Ti₂MoVSi₄ (Pmmm, no. 47) by PET-OMAD-S (machine-learned potential) => softest optical mode frequency at q = 0 (negative if unstable) -90.78 cm-1
GeSi₅ (Pmma, no. 51) by GFN1-xTB (tight binding) => softest optical mode frequency at q = 0 (negative if unstable) 70.97 cm-1
CdHg₃Se₄ (P4̄3m, no. 215), biaxially strained by -1% in the (001) plane by PET-MAD-S 1.6 (machine-learned potential) => softest optical mode frequency at q = 0 (negative if unstable) 11.37 cm-1
wurtzite HgTe (P63mc), on the lattice of CdTe by DFT (PBE) => softest optical mode frequency at q = 0 (negative if unstable) 17.22 cm-1
cubic Laves phase CaRh₂, under 7.5 GPa by PET-OMat-S (machine-learned potential) => softest optical mode frequency at q = 0 (negative if unstable) 76.58 cm-1
B₂NP (R3m, no. 160), biaxially strained by -2% in the (0001) plane by DFT (PBE) => softest optical mode frequency at q = 0 (negative if unstable) 302.5 cm-1
TiO₂ (P3₂21, no. 154), biaxially strained by +1.6% in the (0001) plane by DFT (PBE) (remark: doubtful) => softest optical mode frequency at q = 0 (negative if unstable) 39.29 cm-1
Sr3Nb2O8 (R-3m) by PET-MAD-S 1.6 (machine-learned potential) => softest optical mode frequency at q = 0 (negative if unstable) -98.53 cm-1